| crystal | space group | theory | result |
|---|---|---|---|
| CePbN | No. 129 | r2SCAN meta-GGA | nearest neighbours (Ce–N) 2.29 Å; nearest neighbours (Pb–Pb) 3.20 Å |
| Sn2ZnTm | No. 129 | r2SCAN meta-GGA | nearest neighbours (Zn–Sn) 2.79 Å; nearest neighbours (Sn–Sn) 3.04 Å; nearest neighbours (Tm–Sn) 3.11 Å |
| AmZnLaBaO5 | No. 69 | r2SCAN meta-GGA | nearest neighbours (Zn–O) 1.94 Å; nearest neighbours (Am–O) 2.29 Å; nearest neighbours (La–O) 2.34 Å; nearest neighbours (Ba–O) 2.89 Å |
| Ni3Nb2Si | No. 194 | r2SCAN meta-GGA | nearest neighbours (Ni–Si) 2.37 Å; nearest neighbours (Nb–Ni) 2.76 Å |
| Cr2BrCl3 | No. 6 | r2SCAN+U+rVV10 | nearest neighbours (Cr–Cl) 2.40 Å; nearest neighbours (Cr–Br) 2.52 Å |
| half-Heusler PtGdSb | - | r2SCAN meta-GGA | nearest neighbours (Gd–Pt) 2.87 Å; nearest neighbours (Pt–Sb) 2.87 Å |
| KUO2(SO4)(OH)·H2O | P21/c | r2SCAN meta-GGA | nearest neighbours (H–O) 0.97 Å; nearest neighbours (S–O) 1.47 Å; nearest neighbours (U–O) 1.78 Å; nearest neighbours (K–O) 2.69 Å |
| Cu2Si | No. 141 | r2SCAN meta-GGA | nearest neighbours (Cu–Cu) 2.53 Å; nearest neighbours (Cu–Si) 2.53 Å |